{"compound": "orthorhombic LaYO₃", "space_group": "No. 62", "system": "point defect Cl(O), Wyckoff position 8d at (0.19, 0.57, 0.69)", "method": "r2SCAN with HSE06 band edges", "remark": "further charges may be stable", "no. of unpaired e⁻ (charge +1)": 0.00, "no. of unpaired e⁻ (charge 0)": 1, "no. of unpaired e⁻ (charge -1)": 0.00}
{"compound": "SnHPO4", "space_group": "P21/c", "system": "F on O's site, site 4e at 0.49 0.08 0.77", "method": "r2SCAN+rVV10 with HSE06 band edges", "transition level ε(+1/−1) measured from the VBM [eV]": 2.22, "transition level ε(+1/−1) measured down from the CBM [eV]": 2.23}
{"compound": "Eu2HoTaO6", "space_group": "P21/c", "system": "neutral Ho vacancy, Ho-rich", "method": "r²SCAN", "defect formation enthalpy ΔHf [eV]": 3.65}
{"compound": "alpha-quartz SiO₂", "system": "point defect Ga(Si)", "method": "r2SCAN with HSE06 band edges", "remark": "further charges may be stable", "transition level ε(0/−1) measured from the VBM [eV]": 2.59, "transition level ε(0/−1) measured down from the CBM [eV]": 5.19}
{"compound": "ordered Hg₀.₄Cd₀.₆Se₀.₂S₀.₈", "space_group": "No. 119", "system": "Cd vacancy hopping, ion charge: 2, path: the easiest", "method": "r2SCAN+rVV10 on a learned potential's paths", "activation barrier for hopping [eV]": 0.76}
{"compound": "ZnRhF₅", "space_group": "No. 15", "system": "point defect Ni(Rh)", "method": "r2SCAN with HSE06 band edges", "remark": "further charges may be stable", "no. of unpaired e⁻ (charge -1)": 2}
{"compound": "Ta2O5", "space_group": "Cm", "system": "Hf on Ta's site, site 2a at 0.48 0 0.45", "method": "r2SCAN with HSE06 band edges", "ZPL (e⁻ capture at q = 0) [eV]": 3.73, "Franck-Condon shift dFC for capture of an electron by a center of charge 0 [eV]": 1.35, "mean phonon energy of the q → q − 1 electron-capture transition with q = 0 [meV]": 52, "classical nonradiative multiphonon (NMP) barrier for electron capture in charge state 0 [eV]": 1.04, "luminescence band maximum for radiative capture of an electron by the defect with charge 0 [eV]": 2.37, "PL band width W(300 K) for electron capture by the 0 state [eV]": 0.71}
{"compound": "ordered In₁.₅Al₀.₅O₃", "space_group": "No. 148", "system": "point defect Cl(O), Wyckoff position 18f (0.02, 0.2, 0.4), at the chemical potential limit most favorable to the defect", "method": "r2SCAN with HSE06 band edges", "remark": "further charges may be stable", "E_f(q = +1, EF = E_VBM) [eV]": -0.96, "E_f(q = 0, EF = E_VBM) [eV]": 2.34}
{"compound": "ordered Mg₀.₂₅Hg₀.₇₅Se", "space_group": "No. 121", "system": "(101) slab, outermost layer half a layer of Hg, subsurface Se and Hg", "method": "r2SCAN+rVV10", "specific surface energy [J/m2]": 0.40}
{"compound": "Al₁₁O₁₅N", "space_group": "No. 1", "system": "point defect N(Al), 1a site (0.52, 0.24, 0.86), most favorable growth conditions for the defect", "method": "r2SCAN with HSE06 band edges", "remark": "further charges may be stable", "E_f(q = -4, EF = E_VBM) [eV]": 24.53}
{"compound": "CaF₂", "space_group": "No. 225", "system": "O(F)–Y(Ca) center", "method": "HSE06", "net magnetic moment of the defect with charge +1 [μB]": 1, "net magnetic moment of the defect with charge 0 [μB]": 0}
{"compound": "In₁.₅Sc₄.₅WO₁₂", "space_group": "No. 148", "system": "disordered solid solution", "method": "HSE06", "calculated VBM–CBM gap [eV]": 4.58}
{"compound": "tetragonal SrTiO₃", "system": "diffusion of interstitial Cl, q=+1", "method": "r²SCAN", "remark": "this method missed its lab check", "three-dimensional diffusion barrier [eV]": 1.47}
{"compound": "ferroelectric orthorhombic HfO₂", "system": "point defect K(Hf)", "method": "r2SCAN with HSE06 band edges", "no. of unpaired e⁻ (charge -1)": 0.00, "no. of unpaired e⁻ (charge -2)": 1, "no. of unpaired e⁻ (charge -3)": 0.00}
{"compound": "ZrNb₃O₆", "space_group": "No. 148", "system": "(101̄1) slab, outermost layer O, subsurface O and ZrNb", "method": "r²SCAN", "specific surface energy [J/m2]": 1.00}
{"compound": "MgP₂", "space_group": "No. 96", "system": "point defect Hᵢ, at the defect's most favorable μ limit", "method": "r2SCAN with HSE06 band edges", "E_f(q = +1, EF = E_VBM) [eV]": 0.33, "E_f(q = 0, EF = E_VBM) [eV]": 2.35, "E_f(q = -1, EF = E_VBM) [eV]": 2.87}